orthorhombic gadolinium manganite(100) surface | r²SCAN (remark: on (100), with the saddle 0.97 eV below the gas) | energy barrier for dissociative chemisorption of H2O(g) with the chosen functional 0.00 eV
orthorhombic YVO3(121) surface | r²SCAN (remark: on (121), with the saddle 1.17 eV below the gas) | energy barrier for dissociative chemisorption of H2O(g) with the chosen functional 0.00 eV
MnPdO4 in P21/c, (11-1) surface | r²SCAN (remark: on (11−1), with the saddle 1.18 eV below the gas) | energy barrier for dissociative chemisorption of H2O(g) with the chosen functional 0.00 eV